With DFT-LDA, we obtain for Lu-doped polar orthorhombic ZrO2 (Pca2₁) with Lu on 6.25% of cation sites and charge-compensating vacancies on 1.56% of O sites ((111) layer, +2% biaxial strain, one quasi-random Zr30Lu2O63 structure, lowest polarization-inversion path found with no constraint on the path, 32 formula units) (remark: not checked against measurements) a ferroelectric switching barrier of 11.9 meV per formula unit.